Q: What does DFT (LDA) give for ordered Ga₀.₂₅Al₀.₇₅Sb (No. 121)?
A: The calculated largest energy gap near the Fermi level is 0.743 eV and the calculated ε(lowest unoccupied) − ε(highest occupied) is 0.743 eV.